Calculated properties

a shorted capacitor of polar (Pca21) Hf0.5Zr0.5O2 (001) between Mo(110) electrodes (8 cation planes thick, ordered alloy, bcc Mo strained to fit the film, abrupt single-domain model, polarization counted from cubic fluorite, polarized from bottom to top, with one O vacancy between cation planes 4 and 5 from the bottom, on a site that is fourfold in the bulk, one per 79 Å², neutral cell, planes counted from the interface that the polarization points away from) was studied in r2SCAN+rVV10 (remark: not checked against measurements), where its average Bader charge of the cations in cation plane 1 equals 2.45 e, its average Bader charge of the cations in cation plane 2 equals 2.67 e, its average Bader charge of the cations in cation plane 3 equals 2.67 e, its average Bader charge of the cations in cation plane 4 equals 2.54 e, its average Bader charge of the cations in cation plane 5 equals 2.59 e and its average Bader charge of the cations in cation plane 6 equals 2.67 e.
An H atom (of a hydroxyl; nearest O at 0.971 and 2.14 Å; its O has Ga at 2.03 Å (which has 6 O), In at 2.18 Å (4 O), In at 2.22 Å (6 O)) at interstitial H (charge -1; as a hydroxyl; nearest metals Ga at 2.3 Å, In at 2.5 Å, In at 2.5 Å, In at 2.8 Å and Ga at 2.9 Å) in a-InGaZnO (In:Ga:Zn = 3:1:1) was studied in HSE06 on r2SCAN geometries (remark: such values missed their lab check, which had only other elements; a learned potential made the glass; it may ionize in a larger cell; metals trap two of the electrons, and in HSE06 such forms are almost never as stable as charge +1; includes a lasting rearrangement of the glass), where its C_Q (e²qQ/h) of ²H equals 0.283 MHz and its EFG tensor asymmetry equals 0.03.
the aqueous oxidation of the Si-H bond of SiH(SiH3)2-H (a cluster model of silicon) by H2O2 with H3O⁺ (concerted oxidation pathway, 3 extra explicit waters, 1 mol L⁻¹ pre-associated etchant) was studied in B3LYP-D4/C-PCM (remark: this method missed its lab check), where its Gibbs free energy at 25 °C of the upper point relative to the lower point (points taken from the ωB97M-V barrier) equals 114.9 kJ/mol.
Within ωB97M-V//ωB97X-D3(BJ), gas-phase elimination of atomic iodine from SiHFI2⁺ yielding SiHFI⁺ (remark: not checked against measurements) is found to have a ΔE_diss(0 K) of 1.26 eV.
Within r2SCAN-D4//ωB97X-D3(BJ), the gas-phase ion-pair formation e⁻ + NMe2Pr → (CH3)2NCH2CH2⁺ (rearranged) + CH3⁻ + e⁻ (parent molecule: N,N-dimethylpropylamine) (remark: not checked against measurements) is found to have an E_th (thermochemical, 0 K) of 8.32 eV.
Within harmonic transition-state theory on RPBE//rev-vdW-DF2, the reaction Si2H6* + Cl* → SiH3SiH2* + HCl* on the Cu(111) surface (remark: an adsorbate has partly split) is found to have a common logarithm of the rate constant of the forward reaction in s⁻¹ per site, at 200 °C and unit coverages of 2.7, a common logarithm of the rate constant of the forward reaction in s⁻¹ per site, at 300 °C and unit coverages of 4.5 and a common logarithm of the rate constant of the forward reaction in s⁻¹ per site, at 400 °C and unit coverages of 5.8.
an isolated pair of neutral Al and Ag atoms (lowest electronic state found, spin-unrestricted) was studied in scalar-relativistic r2SCAN, where its ⟨S²⟩ value at R = 1.8 Å equals 0.00, its ⟨S²⟩ value at R = 2 Å equals 0.00 and its ⟨S²⟩ value at R = 2.2 Å equals 0.00.
Ca/Nb co-substituted wurtzite GaN with cation-site fractions of 4.17% Ca and 2.08% Nb (cell and ions relaxed to zero stress, one Ga45Ca2NbN48 SQS cell, single ferroelectric domain) was studied in LDA (remark: the same calculation in r2SCAN+rVV10 missed its lab check), where its piezoelectric coefficient d33 equals 3.6 pm/V, its piezoelectric coefficient d31 equals -1.8 pm/V, its piezoelectric coefficient d15 equals -3.7 pm/V and its d33,f piezo coefficient of a clamped thin film (c-axis direction) equals 2.51 pm/V.
Interstitial N in wurtzite GaN (P63mc) (charge 0, spin 1/2, about Cs symmetry, nucleus: Ga with 4 N at 1.92 to 1.95 Å, 4.56 Å from the atom with the most spin, mean of 2 alike) was studied in HSE06 (remark: the isotropic part lacks core polarization), where its gallium-69 hyperfine parameter along the principal axis of weakest coupling equals 6.95 MHz, its intermediate-magnitude principal value of the ⁶⁹Ga hyperfine tensor equals 6.99 MHz and its largest-magnitude principal value of the ⁶⁹Ga hyperfine tensor equals 10.2 MHz.
Within r2SCAN-D4/SMD//B3LYP-D4 with 12 explicit outer waters, the coordination of the C6H5O7³⁻ ligand to [Co(H2O)6]²⁺ that forms [Co(C6H5O7)(H2O)3]⁻ and liberates 3 H2O under aqueous conditions (ligand, in any protonation state: citrate) (remark: the same calculation in ωB97M-V/SMD missed its lab check; the method's mean absolute error on like measurements is 1.9 log units) is found to have a log stability constant (log₁₀ K) at 25 °C of 13.7.
Within a mean-field microkinetic model on rev-vdW-DF2 (worse than guessing on published processes), thermal ALD of Mo on Mo(110) from Mo(C6H6)(CO)3, then CH3OH (doses: 10 Pa for 2 s then 100 Pa for 10 s, with 5 s purges) (remark: this model missed its lab check; the model has no sink for the precursor's carbon, so any that stays limits growth; saturation is unsure, as dense layers rebuild the surface; no growth of Mo, with solid C favoured; that may be false, as this functional puts deposition too far uphill; the lack of growth may be false, as a ligand can't leave in the model) is found to have a net areal density of Mo atoms added per cycle at 200 °C of 0.00 atoms/nm².
Within HSE06, a Ga atom (bonded to 1 H at 1.54 Å and 3 O at 1.87 to 1.92 Å; bonded to the added H; 2.2 Å into the amorphous SiO2 from the interface at the N face (000-1) of GaN) at interstitial H (charge -1; 3.7 Å into the amorphous SiO2 from the interface at the N face (000-1) of GaN) in a stack of SiO2/GaN stack with interfaces on the polar GaN faces (remark: one small model of the interface) is found to have a net charge on Ga from ground-state IAO population analysis of 0.96 e.
A Zn atom (bonded to 4 O; 3.48 Å from the defect) at interstitial H (charge -1; as a hydroxyl; nearest metals Zn at 2.3 Å, Ga at 2.3 Å, In at 2.5 Å, Ga at 2.8 Å and In at 2.8 Å) in amorphous InGaZnO4 (cooled at 3 K/ps) was studied in LAK on r2SCAN geometries (remark: such values missed their lab check; a learned potential made the glass; it may ionize in a larger cell; metals trap two of the electrons, and in HSE06 such forms are almost never as stable as charge +1), where its electric quadrupole interaction constant C_Q(⁶⁷Zn) equals 5.9 MHz.
Within RPA@PBEsol//r2SCAN+rVV10, the reaction HF(g) → HF(surface, split or whole) on rearranged form of amorphous SiO2 with F, after adsorbing 4.1 HF per nm² (1.45 nm² cell) (remark: not checked against measurements; a rebuilt layer, which a real surface needn't reach; one patch of a glass that a learned potential made) is found to have an average ΔE of reaction over the coverage range from zero to the present coverage of -0.61 eV.
Within r²SCAN, interstitial O in a non-crystalline In-Ga-Zn mixed oxide (In:Ga:Zn = 1:4:1 by moles of metal) (at a site where it rests at charge 0 as a peroxide ion, with O bonded to Ga at 2.06 Å, In at 2.26 Å, Zn at 2.29 Å, and O bonded to Ga at 1.97 Å, In at 2.17 Å) (remark: a learned potential made the glass; not checked against measurements, and a related check on crystals missed; the RPA puts such levels lower in energy; one site in one model) is found to have an E_CBM - E(0/2-) of 0.90 eV.
Within GGA-PBEsol, wurtzite GaN with Lu on 16.7% of the cation sites ((0001) film at -3% biaxial strain, one quasi-random Ga40Lu8N48 cell, single domain) (remark: not checked against measurements) is found to have an elastic stiffness constant C11 of 319 GPa, an elastic stiffness constant C12 of 159 GPa, an elastic stiffness constant C13 of 122 GPa, an elastic stiffness constant C33 of 341 GPa and an elastic stiffness constant C44 of 64 GPa.
Within r2SCAN + Boltzmann transport with a constant mean free path, Rh5B4 (P63/mmc) (r2SCAN structure) (remark: this method missed its lab check; a component's sign depends on the scattering that is assumed) is found to have an ordinary Hall effect (OHE) coefficient in a weak a-axis magnetic field at 295 K (negative for electrons) of 3.60 ×10⁻¹⁰ m³/C, a 295 K low-field ordinary Hall coefficient (B along c, electrons negative, holes positive) of 0.564 ×10⁻¹⁰ m³/C and a directionally averaged low-field Hall coefficient R_0 at T = 295 K of 2.59 ×10⁻¹⁰ m³/C.
Within CCSD(T)//ωB97X-D3(BJ), the gas-phase dissociation GaCl2(OMe) → GaCl(OMe) + Cl (remark: not checked against measurements) is found to have a BDE at 0 K of 4.26 eV.
The reaction Ge-H* + SiH4 → Ge-SiH3* + H2 on H-capped germanium (100)-(2×1) surface, one H on each atom of the dimers (1.28 nm² supercell, gas pressure 10 Pa) was studied in transition-state theory on ωB97M-V//r2SCAN+rVV10 (remark: not checked against measurements; other bonds change too), where its 250 °C desorption rate constant of the gaseous product, as log10(k/s⁻¹) equals 12.1.
the P-4m2 phase of Si3Ge in which antimony substitutes for 12.5% of the germanium atoms (1.5×10²¹ dopants per cm³) (ordered-alloy model without spin-orbit coupling, periodic arrangement of neutral dopant atoms, undoped bulk r2SCAN cell dimensions) was studied in LAK on r2SCAN geometries (remark: not checked against measurements), where its v_doped/v_undoped (band velocity at the Fermi surface, supercell folding corrected) equals 1.01, its band-unfolding weight on the Fermi surface equals 98 %, its relative Sb weight in the band's Fermi-surface states equals 9.8 % and its projection of the pristine host band onto the atom the dopant replaces, at the Fermi surface equals 4.4 %.
the Σ43 (335)[1-10] symmetric tilt grain boundary in fluorite NiSi2 was studied in r²SCAN (remark: not checked against measurements), where its GB energy equals 0.865 J/m2 and its V_exc per unit area equals 0.36 Å.
The Br_O defect in corundum (aluminum oxide) (M_tot = 1 μ_B at q = +2, M_tot = 0 μ_B at q = +1, metastable state at q = +2) was studied in r²SCAN (remark: one charge is never the lowest (negative U); one charge would lose its carrier to a band; such values missed their lab check), where its 1D effective phonon energy ħΩ, charge +2, +2/+1 CCD equals 28 meV, its reorganisation energy λ for q = +1, starting at the q = +2 equilibrium geometry equals 0.96 eV, its S (q = +1, from the q = +2 geometry) equals 17, its 1D effective phonon energy ħΩ, charge +1, +2/+1 CCD equals 42 meV and its emission FWHM at 0 K for electron capture in charge state +2 equals 0.65 eV.
the gas-phase dissociation ZnCl(OPh) → Zn(OPh) + Cl was studied in B2GP-PLYP-D3(BJ)//ωB97X-D3(BJ) (remark: not checked against measurements), where its BDE at 0 K equals 4.37 eV.
An O atom (bonded to 4 Ga; 3.21 Å from the defect) at an O vacancy holding one H (charge +1; as H on metal; the missing O was bonded to 4 Ga; nearest metals Ga at 1.8 Å, Ga at 2.1 Å, Ga at 2.2 Å, Ga at 2.3 Å and Ga at 3.4 Å) in amorphous Ga2O3 (a-Ga2O3) was studied in r²SCAN (remark: such values missed their lab check; a learned potential made the glass), where its ¹⁷O quadrupole coupling C_Q (eQV_zz/h) equals -1.87 MHz and its EFG tensor asymmetry equals 0.34.